Computed values

Q: What does HSE06 give for Y2VO5 [C2/c]?
A: The elastic modulus E at the HSE06 level is 128 GPa, the shear modulus μ is 50.7 GPa, the incompressibility is 90 GPa and the minimum shear modulus is 27.2 GPa.